Calculated properties

harmonic transition-state theory on RPBE//rev-vdW-DF2 gives the reaction Al(Me-amd)(CH3)* → Al(Me-amd)* + CH3* on Ru(10-11) (Me-amd: N,N'-dimethylacetamidinate) a log10 of the forward rate constant in s⁻¹ at 200 °C of 2.2, a log10 of the forward rate constant in s⁻¹ at 300 °C of 3.8, a log10 of the forward rate constant in s⁻¹ at 400 °C of 4.8 and a common logarithm of the rate constant of the back reaction in s⁻¹ per site, at 300 °C and unit coverages of 5.5.
harmonic transition-state theory on optB88-vdW//rev-vdW-DF2 gives the elementary step SiI$_{2}$CH$_{3}$* + * → SiICH$_{3}$* + I* on Mo(110) (remark: the same calculation in rev-vdW-DF2 missed its lab check on barriers; the saddle is mainly another motion than the bond's breaking; a reactant or product has no intact minimum; further bonds break past the saddle) a log10 of the forward rate constant in s⁻¹ at 200 °C of 11.8, a log10 of the forward rate constant in s⁻¹ at 300 °C of 11.9 and a log10 of the forward rate constant in s⁻¹ at 400 °C of 11.9.
harmonic transition-state theory on RPBE//rev-vdW-DF2 gives Mo(OH)* → MoO* + H* on the Si-terminated tetragonal MoSi$_{2}$(112) surface a log10 of the forward rate constant in s⁻¹ at 200 °C of -0.5, a log10 of the forward rate constant in s⁻¹ at 300 °C of 1.7, a log10 of the forward rate constant in s⁻¹ at 400 °C of 3.3 and a common logarithm of the rate constant of the back reaction in s⁻¹ per site, at 300 °C and unit coverages of 0.2.
harmonic transition-state theory on RPBE//rev-vdW-DF2 predicts that the reaction Ir(CH2CHCH2)(CO)3* → Ir(CH2CHCH2)(CO)2* + CO* on Ir(111) (remark: a bond is so stretched that an adsorbate may be little more than its pieces; a ligand is bound by another atom than usual; it probably has a faster way to split) has a log10 of the forward rate constant in s⁻¹ at 200 °C of 13.0, a log10 of the forward rate constant in s⁻¹ at 300 °C of 13.1 and a log10 of the forward rate constant in s⁻¹ at 400 °C of 13.1.
harmonic transition-state theory on optB88-vdW//rev-vdW-DF2 predicts that breakdown of CCHCHCCHC already adsorbed on rhodium (111) into CCHCHC* and CHC* (remark: the same calculation in rev-vdW-DF2 missed its lab check on barriers) has a log10 of the forward rate constant in s⁻¹ at 200 °C of -1.8, a log10 of the forward rate constant in s⁻¹ at 300 °C of 1.0, a log10 of the forward rate constant in s⁻¹ at 400 °C of 2.9 and a common logarithm of the rate constant of the back reaction in s⁻¹ per site, at 300 °C and unit coverages of 2.7.
harmonic transition-state theory on r2SCAN+rVV10//rev-vdW-DF2 predicts that dissociation of adsorbed SiH$_{2}$N(CH$_{3}$)$_{2}$ into SiHN(CH$_{3}$)$_{2}$* and H* on Si-terminated C54 TiSi$_{2}$(111) (remark: the same calculation in rev-vdW-DF2 missed its lab check on barriers) has a log10 of the forward rate constant in s⁻¹ at 200 °C of 6.3, a log10 of the forward rate constant in s⁻¹ at 300 °C of 7.5, a log10 of the forward rate constant in s⁻¹ at 400 °C of 8.3 and a common logarithm of the rate constant of the back reaction in s⁻¹ per site, at 300 °C and unit coverages of 7.3.
harmonic transition-state theory on RPBE//rev-vdW-DF2 predicts that H transfer from CH$_{3}$CH$_{2}$OH* to iPr-amd* to form HiPr-amd* and CH$_{3}$CH$_{2}$O* on Co(0001) (HiPr-amd: N,N'-diisopropylacetamidine, iPr-amd: N,N'-diisopropylacetamidinate) has a log10 of the forward rate constant in site⁻¹ s⁻¹ at 200 °C and unit coverages of 7.4, a log10 of the forward rate constant in site⁻¹ s⁻¹ at 300 °C and unit coverages of 8.1, a log10 of the forward rate constant in site⁻¹ s⁻¹ at 400 °C and unit coverages of 8.6 and a common logarithm of the rate constant of the back reaction in s⁻¹ per site, at 300 °C and unit coverages of 9.9.
harmonic transition-state theory on rev-vdW-DF2 predicts that Co(CO)$_{3}$(NO)_ad → Co(CO)$_{3}$_ad + NO_ad on O-precovered CoSi$_{2}$(111) (Si-term., 2.7 O_ad/nm²) (A = 1.12 nm²) (remark: this method missed its lab check on clean surfaces' barriers; the surface itself rearranges; DFT didn't follow the whole path) has a log10 of the forward rate constant in s⁻¹ at 200 °C of 5.1, a log10 of the forward rate constant in s⁻¹ at 300 °C of 6.4, a log10 of the forward rate constant in s⁻¹ at 400 °C of 7.2, a common logarithm of the rate constant of the back reaction in s⁻¹ per site, at 300 °C and unit coverages of -9.0 and a base-10 logarithm of the reaction probability per incident gas molecule at 300 °C, if not blocked by the layer of -6.5.
harmonic transition-state theory on rev-vdW-DF2 predicts that the reaction Al(C2H5)2(MeCp)* → Al(C2H5)2* + (MeCp)* on Al/Sc-terminated Al3Sc(111) (remark: this method missed its lab check on barriers) has a log10 of the forward rate constant in s⁻¹ at 200 °C of 11.2, a log10 of the forward rate constant in s⁻¹ at 300 °C of 11.5, a log10 of the forward rate constant in s⁻¹ at 400 °C of 11.7, a common logarithm of the rate constant of the back reaction in s⁻¹ per site, at 300 °C and unit coverages of 3.0 and a log10 of the reaction probability per gas-surface collision at 300 °C of 0.0.